Computed values

TaW3Se5Te3 in Pm, neutral Te vacancy (next to 3 W), 24-atom cell, from the pure elements by PET-OMat-S (machine-learned potential) (remark: doubtful: it includes the strain energy of another functional's geometry) -> ΔEf 2.6 eV
Al4Ni2CoIr in I4mm, #107, neutral Al vacancy defect (site 1 of 2), 32-atom cell, from the pure elements by mBEEF (remark: doubtful: it includes the strain energy of another functional's geometry) -> ΔEf 3.0 eV
HfTiN2 in P63/mmc, neutral N interstitial, 32-atom cell, from the pure elements by DFT (PBEsol) -> ΔEf 3.6 eV
Sn2Au3Ca2 in C2/m, #12, neutral Sn-on-Au antisite defect (11-fold site), 42-atom cell, from the pure elements by r2SCAN+SOC (remark: doubtful: it includes the strain energy of another functional's geometry) -> ΔEf 1.1 eV
Sn4InPd3Sr2 in P-4m2, #115, neutral Sn vacancy defect (site 3 of 3), 30-atom cell, from the pure elements by PET-OMAD-S (machine-learned potential) -> ΔEf 1.1 eV
MgZn6Se7 in R3m, neutral Zn vacancy (site 3 of 6), 42-atom cell, from the pure elements by TM (remark: doubtful: it includes the strain energy of another functional's geometry) -> ΔEf 3.3 eV
Ag2La5Sb in I4/mcm, #140, neutral N at an interstitial site, 32-atom cell, from the pure elements by MS1 (remark: doubtful: it includes the strain energy of another functional's geometry) -> ΔEf -2.7 eV
Hf2Zr2MoC5 in R3m, neutral Hf vacancy (site 1 of 2), 30-atom cell, from the pure elements by HSE06 hybrid DFT (remark: doubtful: it includes the strain energy of another functional's geometry) -> ΔEf 10.4 eV
PtFe7 in Im-3m, #229, neutral Fe vacancy defect (next to 6 Fe and 2 Pt), 32-atom cell, Pt-rich by DFT (PBEsol) -> ΔEf 2.0 eV
Cd3PbSe2Te2 in Pm, #6, neutral Te vacancy defect (next to 4 Cd), 32-atom cell, from the pure elements by PET-OMat-S+D3(BJ) (machine-learned potential) -> ΔEf 2.3 eV
In4AsSb3 in P-1, #2, neutral Sb-on-As antisite defect, 32-atom cell, from the pure elements by SCAN+rVV10 (remark: doubtful: it includes the strain energy of another functional's geometry) -> ΔEf 0.1 eV
Rh3La4 in I-43d, #220, neutral Rh self-interstitial, 28-atom cell, Rh-rich by PET-OMat-S (machine-learned potential) -> ΔEf 0.1 eV